Computed values

According to LDA, neutral interstitial N in InN6Sc2Y3 [No. 25] (24-atom supercell) has a calculated energy gap between occupied and unoccupied states of 0.000 eV.
At the PBE level, N-site O (site 3 of 8) in N4Si2Zr [No. 6] (with 12.5% oxygen) shows a calculated energy gap between occupied and unoccupied states of 0.000 eV.
According to PBEsol, Ga-site Fe (site 2 of 2) in AlGa2In3N6 [No. 156] (sublattice concentration 1/6) (remark: doubtful: the moment doesn't fit the electron count, so bands are partly filled on this k-mesh) has a calculated energy gap between occupied and unoccupied states of 0.000 eV.
According to r2SCAN+D3(BJ)-ATM, N-site C (3-fold site) in GaN5Sr6 [No. 193] (sublattice concentration 1/10) has a calculated energy gap between occupied and unoccupied states of 0.608 eV.
According to HSE06@PBE, P-site Bi in Ba3O14P2TeZn3 [No. 150] (sublattice concentration 1/4) has a calculated energy gap between occupied and unoccupied states of 2.994 eV.
According to r²SCAN, N-site C (site 4 of 4) in GeMg2N4Sn [No. 7] (with 12.5% carbon) has a calculated energy gap between occupied and unoccupied states of 0.944 eV.
According to HSE06, a neutral Mo vacancy in 2H-MoSe2 [P63/mmc] (24-atom cell) has a calculated energy gap between occupied and unoccupied states of 0.206 eV.
At the PBE level, P substituting for Si (site 6 of 14) in GeSi7 [Pm] (7.14% P) shows a calculated energy gap between occupied and unoccupied states of 0.000 eV.
At the LDA level, a neutral interstitial Cu atom in BiGe2Sb3Te8 [No. 1] (28-atom supercell) shows a calculated energy gap between occupied and unoccupied states of 0.000 eV.
According to optB86b-vdW, Ga3In2Sb5 [No. 44] has a calculated energy gap between occupied and unoccupied states of 0.000 eV.
According to optB88-vdW, Te-site As (site 5 of 5) in BiGe2SbTe5 [No. 160] (with 5% arsenic) has a calculated energy gap between occupied and unoccupied states of 0.000 eV.
At the SCAN level, a neutral Se-on-Te antisite (site 5 of 5) in Sb4Te5Se [P1] (30-atom cell) shows a calculated energy gap between occupied and unoccupied states of 0.080 eV.
According to r²SCAN, a neutral W monovacancy (next to 6 S) in Mo2S5Se3W2 [No. 156] (48-atom supercell) (remark: doubtful: the moment doesn't fit the electron count, so bands are partly filled on this k-mesh) has a calculated energy gap between occupied and unoccupied states of 0.000 eV.
According to LDA, MgCdZnO3 [P3m1] has a calculated energy gap between occupied and unoccupied states of 0.000 eV.
According to PBE+D3, Se-site As in Ga2SeTe [No. 187] (with 25% arsenic) has a calculated energy gap between occupied and unoccupied states of 0.000 eV.
At the r²SCAN level, a neutral B interstitial in GaBSb2 [P-4m2] (32-atom cell) shows a calculated energy gap between occupied and unoccupied states of 0.019 eV.
At the PBE level, C substituting for N (next to 6 Sc) in Sc5AlN6 [C2/m] (1 in 12) shows a calculated energy gap between occupied and unoccupied states of 0.000 eV.
At the r²SCAN level, a neutral interstitial H atom in graphite (C) [No. 194] (36-atom supercell) (remark: doubtful: the moment doesn't fit the electron count, so bands are partly filled on this k-mesh) shows a calculated energy gap between occupied and unoccupied states of 0.000 eV.
At the AM05 level, a neutral Ge antisite on the Hf site in GeHfNi [No. 119] (24-atom supercell, +2% in-plane biaxial strain, (001)-oriented in the ordered crystal's frame) shows a calculated energy gap between occupied and unoccupied states of 0.030 eV.
At the r²SCAN level, Sn-site In in Pb2Se3Sn [No. 164] (sublattice concentration 1/4) shows a calculated energy gap between occupied and unoccupied states of 0.000 eV.
According to HSE06@PBE, a neutral Br monovacancy in SiS2-type BeBr2 (30-atom supercell) has a calculated energy gap between occupied and unoccupied states of 2.521 eV, a net spin magnetic moment per cell of 1 Bohr magnetons and a largest on-site spin moment of 0.073 Bohr magnetons.
According to PBE, the neutral vacancy in c-Si (32-atom supercell) (remark: doubtful: the moment doesn't fit the electron count, so bands are partly filled on this k-mesh) has a calculated energy gap between occupied and unoccupied states of 0.000 eV.
At the MS2 level, a neutral Sn-on-Au antisite in half-Heusler YAuSn [F-43m] (24-atom cell) shows a calculated energy gap between occupied and unoccupied states of 0.000 eV.
According to PBEsol, W-site Sc in MoS4W [No. 187] (sublattice concentration 1/4) (remark: doubtful: the moment doesn't fit the electron count, so bands are partly filled on this k-mesh) has a calculated energy gap between occupied and unoccupied states of 0.000 eV.